Computed values

At the DFT-r2SCAN level, LiSr4Si4N8F [No. 104] shows a n(Si 3p) per atom summed over filled states of 1.2, a mean energy of the filled silicon 3p states measured from the valence band edge of -5.11 eV, a n(N 2p) per atom summed over filled states of 4.7, a mean energy of the filled nitrogen 2p states measured from the valence band edge of -2.82 eV, a n(F 2p) per atom summed over filled states of 5.8 and a mean energy of the filled fluorine 2p states measured from the valence band edge of -6.03 eV.
At the DFT-r2SCAN level, Sr3IrAg [No. 12] shows a n(Ir 5d) per atom summed over filled states of 8.4, an occupied Ir 5d band center relative to the Fermi level of -2.68 eV, a n(Ag 4d) per atom summed over filled states of 9.9 and an occupied Ag 4d band center relative to the Fermi level of -4.87 eV.